Rh8Cu (space group I4/mmm) | DFT-PBEsol (remark: without LO-TO splitting) | top zone-centre optical mode: 229 cm⁻¹
TaIr$_{2}$ (space group Cmmm) | SCAN+rVV10 | density of electronic states g(E) within roughly 0.2 eV on either side of the Fermi level: 0.415 states/eV per atom
ordered Cd$_{0.25}$Hg$_{0.25}$Zn$_{0.5}$SnSb$_{2}$ (space group C2) | DFT (LDA) (remark: doubtful: it includes the strain energy of another functional's geometry) | alloy formation enthalpy from the Ama2 parent compounds HgZnSn$_{2}$Sb$_{4}$ and CdZnSn$_{2}$Sb$_{4}$: 0.201 meV/atom
Cd3SSeTe(010) surface (space group Cc), 11.3 Å film | DFT-HSE06 | mean nearest-neighbour distance: 2.583 Å | slab thickness between the outermost nuclei: 9.758 Å | separation of the closest pair of atoms: 2.430 Å